| compound | case | method | remark | initial-state In 1s core-level binding energy shift relative to the In average in the defect-free film [eV] | In 1s binding energy shift in the initial-state approximation, relative to the same atom without the defect [eV] |
|---|---|---|---|---|---|
| low-density amorphous structure of InGaZnO4 at 4.75 grams per cubic centimetre | In atom (bonded to 5 O; 3.95 Å from the defect) at interstitial H (charge -1; as H on metal; nearest metals Ga at 1.6 Å, In at 2.2 Å, Zn at 3.5 Å, Zn at 3.8 Å and In at 4.0 Å) | r2SCAN | not checked against measurements; a learned potential made the glass; usually not the lowest form at this charge; without the cell's charged background, about 0.2 eV higher per unit of positive charge; with the core hole its sign may differ | -0.01 | -0.03 |
| a-InGaZnO (In:Ga:Zn = 4:1:1) | In atom (neighbours O at 2.04, 2.05, 2.09, 2.13 and 2.21 Å; nearest metal Ga at 2.99 Å; 3.76 Å from the defect) at an O vacancy (charge +2; the missing O was bonded to 4 In; nearest metals In at 2.2 Å, In at 2.2 Å, In at 2.7 Å, In at 3.4 Å and In at 3.7 Å) | r2SCAN | not checked against measurements; a learned potential made the glass; includes a lasting rearrangement of the glass; without the cell's charged background, about 0.2 eV higher per unit of positive charge; with the core hole its sign may differ | -0.69 | -0.65 |
| indium gallium oxide (amorphous, 3 In per 1 Ga) | In atom (bonded to 6 O; 3.69 Å from the defect) at an O vacancy holding two H (charge +2; as one H on metal and a hydroxyl; the missing O was bonded to 2 In and 2 Ga; nearest metals Ga at 2.0 Å, In at 2.2 Å, Ga at 2.2 Å, In at 2.7 Å and Ga at 3.4 Å) | r2SCAN | not checked against measurements; a learned potential made the glass; without the cell's charged background, about 0.2 eV higher per unit of positive charge; with the core hole its sign may differ | -0.11 | 0.10 |
| a-InGaZnO (In:Ga:Zn = 4:2:3) | In atom (bonded to 4 O; to 5 O without the defect; 3.08 Å from the defect) at an O vacancy (charge +2; the missing O was bonded to 2 In and 2 Zn; nearest metals Zn at 2.3 Å, In at 2.5 Å, Zn at 2.6 Å, In at 3.1 Å and In at 3.3 Å) | r2SCAN | not checked against measurements; a learned potential made the glass; without the cell's charged background, about 0.2 eV higher per unit of positive charge; with the core hole its sign may differ | 0.57 | 0.26 |
| In2O3 in the amorphous phase | In atom (bonded to 6 O; 3.47 Å from the defect) at an O vacancy holding one H (charge +1; as H on metal; the missing O was bonded to 4 In; nearest metals In at 2.0 Å, In at 2.5 Å, In at 2.6 Å, In at 3.0 Å and In at 3.7 Å) | r2SCAN | not checked against measurements; a learned potential made the glass; without the cell's charged background, about 0.2 eV higher per unit of positive charge; with the core hole its sign may differ | -0.05 | -0.05 |
| amorphous In-Ga-Zn oxide (In:Ga:Zn = 3:1:1) | In atom (bonded to 6 O; 2.76 Å from the defect) at interstitial H (charge -1; as a hydroxyl; nearest metals Ga at 2.3 Å, In at 2.5 Å, In at 2.5 Å, In at 2.8 Å and Ga at 2.9 Å) | r2SCAN | not checked against measurements; a learned potential made the glass; it may ionize in a larger cell; metals trap two of the electrons, and in HSE06 such forms are almost never as stable as charge +1; includes a lasting rearrangement of the glass; without the cell's charged background, about 0.2 eV higher per unit of positive charge; with the core hole its sign may differ | -0.23 | -0.10 |
| amorphous In-Zn oxide (In:Zn = 2:1) | In atom (bonded to 5 O; 2.84 Å from the defect) at an O vacancy holding one H (charge +1; as H on metal; the missing O was bonded to 3 In; nearest metals In at 2.0 Å, In at 2.1 Å, In at 2.8 Å, In at 3.3 Å and In at 3.7 Å) | r2SCAN | not checked against measurements; a learned potential made the glass; without the cell's charged background, about 0.2 eV higher per unit of positive charge; with the core hole its sign may differ | 0.13 | 0.27 |
| a-InGaZnO (In:Ga:Zn = 2:1:2) | In atom (neighbours O at 2.03, 2.05, 2.12, 2.23 and 2.43 Å; nearest metal Zn at 3.15 Å; 2.76 Å from the defect) at interstitial H (charge +1; as a hydroxyl; nearest metals Zn at 2.4 Å, Zn at 2.5 Å, In at 2.8 Å, Ga at 3.0 Å and In at 3.1 Å) | r2SCAN | not checked against measurements; a learned potential made the glass; without the cell's charged background, about 0.2 eV higher per unit of positive charge; with the core hole its sign may differ | 0.46 | 0.57 |
| indium zinc oxide (amorphous, 1 In per 1 Zn) | In atom (bonded to 5 O; 2.61 Å from the defect) at interstitial H (charge -1; as H on metal; nearest metals Zn at 1.6 Å, Zn at 1.8 Å, In at 2.6 Å, In at 2.8 Å and Zn at 3.2 Å) | r2SCAN | not checked against measurements; a learned potential made the glass; usually not the lowest form at this charge; includes a lasting rearrangement of the glass; without the cell's charged background, about 0.2 eV higher per unit of positive charge; with the core hole its sign may differ | 0.21 | 0.19 |
| amorphous In-Ga-Zn oxide (In:Ga:Zn = 3:1:2) | In atom (bonded to 6 O; 3.38 Å from the defect) at interstitial H (charge -1; as a hydroxyl; nearest metals Zn at 2.3 Å, Zn at 2.5 Å, In at 2.8 Å, In at 2.8 Å and Zn at 2.9 Å) | r2SCAN | not checked against measurements; a learned potential made the glass; it may ionize in a larger cell; metals trap two of the electrons, and in HSE06 such forms are almost never as stable as charge +1; without the cell's charged background, about 0.2 eV higher per unit of positive charge; with the core hole its sign may differ | 0.03 | 0.28 |
| amorphous In-Ga-Zn oxide (In:Ga:Zn = 1:1:2) | In atom (with a share of the trapped electrons; neighbours O at 2.12, 2.16, 2.19 and 2.48 Å; nearest metal Zn at 2.58 Å; 1.81 Å from the defect) at an O vacancy (charge 0; the missing O was bonded to 3 In and 1 Zn; nearest metals In at 1.8 Å, Zn at 1.8 Å, In at 2.2 Å, In at 2.9 Å and Zn at 3.7 Å) | r2SCAN | not checked against measurements; a learned potential made the glass; with the core hole its sign may differ | 0.48 | 0.26 |
| amorphous In-Ga-Zn oxide (In:Ga:Zn = 10:1:1) | In atom (bonded to 4 O and 1 H; to 5 O without the defect; 1.98 Å from the defect) at an O vacancy holding one H (charge -1; as H on metal; the missing O was bonded to 3 In; nearest metals In at 2.1 Å, In at 2.2 Å, In at 2.3 Å, In at 2.6 Å and In at 3.6 Å) | r2SCAN | not checked against measurements; a learned potential made the glass; it may ionize in a larger cell; metals trap two of the electrons, and in HSE06 such forms are almost never as stable as charge +1; without the cell's charged background, about 0.2 eV higher per unit of positive charge; with the core hole its sign may differ | 0.42 | 0.69 |
| a-InGaZnO (In:Ga:Zn = 2:1:1) | In atom (bonded to 5 O; to 6 O without the defect; 3.95 Å from the defect) at interstitial H (charge -1; as a hydroxyl; nearest metals Ga at 2.4 Å, In at 2.5 Å, In at 2.6 Å, Zn at 2.7 Å and In at 3.0 Å) | r2SCAN | not checked against measurements; a learned potential made the glass; it may ionize in a larger cell; metals trap two of the electrons, and in HSE06 such forms are almost never as stable as charge +1; without the cell's charged background, about 0.2 eV higher per unit of positive charge; with the core hole its sign may differ | 0.46 | 0.23 |
| a-InGaZnO (In:Ga:Zn = 1:3:2) | In atom (with a share of the trapped electrons; neighbours O at 2.07, 2.11, 2.14 and 2.50 Å; nearest metal Ga at 2.78 Å; 1.57 Å from the defect) at an O vacancy (charge 0; the missing O was bonded to 2 In and 1 Ga; nearest metals In at 1.6 Å, Ga at 1.9 Å, In at 2.0 Å, Ga at 3.2 Å and Ga at 3.2 Å) | r2SCAN | not checked against measurements; a learned potential made the glass; with the core hole its sign may differ | 0.35 | 0.42 |
| a-InGaZnO (In:Ga:Zn = 1:1:4) | In atom (bonded to 6 O; 3.76 Å from the defect) at interstitial H (charge -1; as a hydroxyl; nearest metals In at 2.5 Å, Zn at 2.7 Å, Zn at 2.7 Å, Zn at 2.7 Å and Zn at 2.7 Å) | r2SCAN | not checked against measurements; a learned potential made the glass; metals trap two of the electrons, and in HSE06 such forms are almost never as stable as charge +1; includes a lasting rearrangement of the glass; without the cell's charged background, about 0.2 eV higher per unit of positive charge; with the core hole its sign may differ | 0.18 | 0.18 |
| indium gallium oxide (amorphous, 2 In per 1 Ga) | In atom (bonded to 5 O; 3.35 Å from the defect) at an O vacancy holding one H (charge -1; as H on metal; the missing O was bonded to 2 In and 1 Ga; nearest metals In at 1.8 Å, In at 2.2 Å, Ga at 2.9 Å, Ga at 3.2 Å and Ga at 3.2 Å) | r2SCAN | not checked against measurements; a learned potential made the glass; it may ionize in a larger cell; metals trap two of the electrons, and in HSE06 such forms are almost never as stable as charge +1; without the cell's charged background, about 0.2 eV higher per unit of positive charge; with the core hole its sign may differ | -0.20 | 0.07 |
| amorphous In-Ga oxide (In:Ga = 1:2) | In atom (bonded to 5 O; 2.51 Å from the defect) at interstitial H (charge +1; as a hydroxyl; nearest metals Ga at 2.3 Å, In at 2.5 Å, In at 2.5 Å, Ga at 2.7 Å and Ga at 2.9 Å) | r2SCAN | not checked against measurements; a learned potential made the glass; without the cell's charged background, about 0.2 eV higher per unit of positive charge; with the core hole its sign may differ | 0.10 | 0.23 |
| a-InGaZnO (In:Ga:Zn = 5:1:6) | In atom (with a share of the trapped electrons; neighbours O at 2.20, 2.21, 2.22, 2.30 and 2.45 Å; nearest metal Ga at 2.71 Å; 1.98 Å from the defect) at an O vacancy (charge 0; the missing O was bonded to 1 In, 1 Ga and 2 Zn; nearest metals Ga at 1.5 Å, In at 2.0 Å, Zn at 2.1 Å, Zn at 2.8 Å and Zn at 2.9 Å) | r2SCAN | not checked against measurements; a learned potential made the glass; with the core hole its sign may differ | 0.25 | 0.33 |